Computed values

1. zincblende indium phosphide (space group F-43m), defect pair of carbon on the phosphorus site and a phosphorus vacancy (C_{P}–V_{P}), charge +1, spin 1/2, about Cs symmetry, nucleus: In with 4 P at 2.55 to 2.59 Å, 4.11 Å from the atom with the most spin, mean of 2 alike: DD-PBE0 on HSE06 geometries (remark: this charge is never the stable one; the isotropic part lacks core polarization) isotropic ¹¹⁵In hyperfine coupling a 56.0 MHz, axial ¹¹⁵In hyperfine coupling b (A∥ = a + 2b) 3.52 MHz
2. cubic indium oxide, defect pair of silicon on the indium site and zinc on the indium site (Si_{In}–Zn_{In}), charge +1, spin 1/2, on the In site with 6 O at a mean 2.19 Å and the In site with 6 O at a mean 2.19 Å, about C1 symmetry, nucleus: In with 6 O at 2.12 to 2.33 Å, 2.12 Å from the atom with the most spin: DD-PBE0 on HSE06 geometries (remark: a lower, rearranged state exists; the isotropic part lacks core polarization) isotropic ¹¹⁵In hyperfine coupling a -137 MHz, axial ¹¹⁵In hyperfine coupling b (A∥ = a + 2b) -4.47 MHz